PBE0-D3(BJ)//ωB97X-D3(BJ) run on the gas-phase dissociative electron attachment e⁻ + BCl3(AsH3) → BCl2(AsH3) + Cl⁻ (remark: not checked against measurements) finished: reaction threshold energy from thermochemistry at 0 K = 0.99 eV
HSE run on IGZO (InGaZnO4) [P2/m, no. 10], complex formed by a Li-on-Zn substitution and an interstitial F atom, cation-ordered structure, lowest-energy configuration for each charge state (remark: the supercell may bias an open shell's anisotropy; not checked against measurements) finished: minimum eigenvalue of the elastic dipole tensor P(q = -1), electron chemical potential at the VBM (positive for a defect that expands the host) = 2.4 eV, intermediate principal value of the force dipole tensor (elastic dipole, positive for dilation of the crystal) in the -1 charge state, EF at the valence band top = 11.9 eV, maximum eigenvalue of the elastic dipole tensor Pij for q = -1 and EF = E_VBM (positive = expansive) = 13.8 eV
CCSD(T)//ωB97X-D3(BJ) run on gaseous ZrS, name: zirconium monosulfide (remark: not checked against measurements; a ground state's spin is unsure) finished: IP_ad = 6.94 eV, EA_vert = 1.41 eV, adiabatic electron affinity EA_ad = 1.52 eV
HSE run on an adatom of S on free-standing monolayer WS2 (2H) under 2% biaxial compression (remark: not checked against measurements) finished: formation energy of the neutral defect relative to α-S = 1.33 eV, E_f (q = 0, W-rich) = 2.68 eV, E_f (q = 0, S-rich) = 1.33 eV
HSE06 (relaxed in HSE06) run on F on O's site in amorphous Ga2O3, at an O site originally bonded to Ga at 1.82 Å, Ga at 1.91 Å, Ga at 1.95 Å (remark: a learned potential made the glass; not checked against measurements; one site in one model; the ion has left its site, so it's more like an interstitial near a neutral vacancy) finished: transition level (+/-) below Ec = -0.32 eV
rev-vdW-DF2 run on an adlayer of C2H5 on Al-terminated Al3Ti(110), 1.4 nm² cell finished: work function at a coverage of 0.7 per nm² = 4.35 eV, mean net charge per adsorbate from Bader analysis, coverage 0.7 per nm² = -0.70 e, work function at a coverage of 2.9 per nm² = 4.41 eV, mean net charge per adsorbate from Bader analysis, coverage 2.9 per nm² = -0.68 e, work function at a coverage of 4.3 per nm² = 4.42 eV, mean net charge per adsorbate from Bader analysis, coverage 4.3 per nm² = -0.68 e
HSE06 on r2SCAN geometries run on amorphous InGaZnO_x (In/Ga/Zn molar ratio 1/3/6), O atom (bonded to 2 In and 2 Zn; 3.93 Å from the defect) at an O vacancy holding two H (charge +2; as one H on metal and a hydroxyl; the missing O was bonded to 1 In, 1 Ga and 2 Zn; nearest metals Ga at 1.9 Å, Zn at 2.0 Å, Zn at 2.2 Å, In at 3.1 Å and Ga at 3.5 Å) (remark: such values missed their lab check; a learned potential made the glass; the sign means little, as η is near 1) finished: ¹⁷O quadrupolar coupling constant C_Q = -1.49 MHz
transition-state theory on rev-vdW-DF2//r2SCAN+rVV10 run on Si(110) surface with its remaining dangling bonds terminated by H, reaction SiH2CH3* → SiH* + CH4(g) (elimination from an adsorbed fragment; the group's CH3 leaves with one of its own H atoms) at two bonded surface atoms (Ge-SiH2CH3 and Ge-H), surface cell area 1.25 nm² (remark: not checked against measurements) finished: log10 of the rate constant in s⁻¹ from the start of the path at 400 °C = -5.5, log10 of the rate constant in s⁻¹ from the start of the path at 600 °C = -1.1, log10 of the rate constant in s⁻¹ from the start of the path at 800 °C = 1.6, log10 of the rate constant in s⁻¹ from the start of the path at 1000 °C = 3.5
harmonic transition-state theory on optB88-vdW//rev-vdW-DF2 run on reaction RuO(dmbd)* → RuO* + dmbd* on Ru(10-15), dmbd: 2,3-dimethylbutadiene (remark: the same calculation in rev-vdW-DF2 missed its lab check on barriers) finished: log₁₀ of the forward rate constant kf (s⁻¹) at 200 °C = 10.4, log₁₀ of the forward rate constant kf (s⁻¹) at 300 °C = 10.9, log₁₀ of the forward rate constant kf (s⁻¹) at 400 °C = 11.2, log10 of the reverse rate coefficient in s⁻¹ per surface site at 300 °C, for unit coverages of the reacting species = 5.3
HSE06-D3(BJ)//r2SCAN+rVV10 run on amorphous Al2O3 surface with an OH density of 7.2 nm⁻², inhibitor layer of trimethoxy(phenyl)silane (bound by SiPh(OMe)3 + H* → SiC8H11O2* + CH4O), 1.11 nm² surface unit cell (remark: r2SCAN+rVV10 missed its lab check on layers' densities and losses; one patch of a glass that a learned potential made; sensitive to the site; the full layer is bonded otherwise than a lone molecule; the slab has a lower form) finished: saturation density of molecules, until sites are exhausted or further molecules bind over 1.2 eV more weakly than the first = 2.7 molecules per nm²
PW6B95-D3(BJ)//ωB97X-D3(BJ) run on gas-phase ligand exchange Si(CH3)3(N(CH3)2) + AlCl3 → SiCl(CH3)3 + Al(N(CH3)2)Cl2 (remark: not checked against measurements) finished: ΔH of reaction at 298 K = -7.3 kJ mol⁻¹
r2SCAN+rVV10 run on TaF5/Cu(111), clean surface, molecularly adsorbed at 1.14 per nm² finished: deformation energy of the substrate = 0.02 eV, E(adsorbate in adsorbed geometry) − E(relaxed free adsorbate) = 0.60 eV, interaction energy (E_int) of the distorted fragments, adsorbate and surface = -1.27 eV, adsorption energy contribution from nonlocal vdW correlation = -0.40 eV, ΔZPE of adsorption = -0.01 eV, ω_max of the adsorbate (harmonic) = 692 1/cm
DD-PBE0 on HSE06 geometries run on α-quartz silicon dioxide, P-on-Si substitution, charge 0, spin 1/2, about C2 symmetry, nucleus: Si with 4 O at 1.60 to 1.62 Å, 4.5 Å from the atom with the most spin, mean of 2 alike (remark: this charge is never the stable one; the isotropic part lacks core polarization) finished: Si-29 contact hyperfine constant = 0.61 MHz, anisotropic ²⁹Si hyperfine constant b (A∥ = a + 2b) = -0.18 MHz
r2SCAN+rVV10 run on V single atom on defective free-standing 1H-WSe2 monolayer with one missing W atom (remark: not checked against measurements; a trap on the path costs more to leave; from below, a trap on the path costs more to leave; leaving the opening costs more) finished: through-layer migration barrier for an atom landing on the upper face, relative to its landing site = 0.07 eV, Eb(bottom→top) through the sheet, referenced to the landing site = 0.07 eV
r2SCAN+rVV10 run on free-standing (110) slab of monoclinic (P21/c) Hf0.5Zr0.5O2 with 8 cation layers, Hf and Zr on alternate atomic planes, top and bottom surfaces each with 1 × (2 F in place of one O) per 38 Å² cell (remark: not checked against measurements) finished: cation layer 7–8 spacing change vs. bulk (layer 1 on the higher-E_vac side) = -6.6 %
r2SCAN+rVV10//rev-vdW-DF2 run on BCl3 adsorbed on Ni(111) (remark: the same calculation in rev-vdW-DF2 missed its lab check) finished: adsorption energy, with more negative values meaning stronger binding = -1.55 eV, formation energy relative to HCl(g), BH3(g) and H2(g) = -3.96 eV
r2SCAN-D4//ωB97X-D3(BJ) run on gaseous GaOF, name: fluorooxogallium (remark: not checked against measurements) finished: IE_v = 10.79 eV, IP_ad = 10.56 eV, EA_vert = 0.98 eV, adiabatic electron affinity EA_ad = 1.81 eV, vertical photodetachment energy of the anion = 2.79 eV
PBE0-D3(BJ)//ωB97X-D3(BJ) run on gas-phase dissociation MoCl(NCMe) → Mo(NCMe) + Cl, NCMe: acetonitrile (remark: not checked against measurements; a ground state's spin is unsure) finished: bond dissociation energy at 0 K = 4.50 eV
CCSD(T)//PBE0-D3(BJ) run on the gas-phase reaction SnMe3(NHiPr) → SnMe3(NH2) + propene (remark: not checked against measurements) finished: enthalpy change of the reaction at 298 K = 64.4 kJ mol⁻¹
GGA-PBEsol run on CuAu-I ordered GaInAs2, P interstitial migration, an ordered alloy, path: the lowest for long-range travel within one plane, charge +1 (remark: a rival form or path lies close; not checked against measurements) finished: lowest principal value of the migration dipole tensor, P_saddle − ⟨P_ground⟩ with the ground state averaged over its orientations (positive when it dilates the lattice) = -4.4 eV, ΔP2 (ΔP1 ≤ ΔP2 ≤ ΔP3), principal values of the saddle-point elastic dipole minus the orientation-averaged ground-state dipole, positive = expansive = -1.0 eV, largest principal value of the saddle-point elastic dipole tensor relative to the orientationally averaged ground-state dipole tensor (positive for lattice expansion) = 2.4 eV
ωB97X-D3(BJ) run on gaseous InH(NEtMe)⁺, singlet, cation of: (ethylmethylamido)hydridoindium finished: zero point energy (ZPE) = 3.194 eV
r2SCAN+rVV10 run on one Ga atom on free-standing monolayer h-BN with a four-atom hole (one N and its three neighbours) whose 6 rim atoms are replaced by O (remark: not checked against measurements) finished: ΔE‡ for passage through the sheet, relative to the landing site = 0.37 eV
r2SCAN-D4//PBE0-D3(BJ) run on gas-phase reaction Zr(MeCp)(NEt2)3 → Zr(MeCp)(NEt2)2 + NEt2 (remark: not checked against measurements) finished: DH_298 (bond dissociation enthalpy) = 315.4 kJ mol⁻¹
PBE0-D3(BJ)//ωB97X-D3(BJ) (ωB97X-V for some structures) run on gas-phase reaction RuO4 + Si(NH2)(OSiH3)3 → RuO3(OSi(OSiH3)3)(NH2), second reactant: a molecular model of an amino group on oxide; surface modeled: silicon oxynitride (remark: not checked against measurements; one step's saddle wasn't found in DFT) finished: ΔHTS (298 K, singlet, step 2 of 2, vs. separated reactants) = 70.9 kJ mol⁻¹